We ran RPBE ΔSCF on r2SCAN+rVV10 geometries on a surface Mo atom (bonded to 10 Mo, and to W and Cl of the adsorbate; 0.1 Å above the adsorbate-free surface's top heavy atom; one of 2 alike) beside reacted WOCl4 (split into Cl3OW (on Mo) and Cl (on Mo)) on pristine Mo(110) (adsorption density 0.89 nm⁻²) (remark: its lab check passed, but had no case like this; other products may be lower) and found that its core-level Mo 3d5/2 binding energy (from the Fermi level, calibrated to one measured line) is 227.63 eV and its core-level Mo 3d5/2 binding-energy shift (relative to the substrate's own line) is -0.27 eV.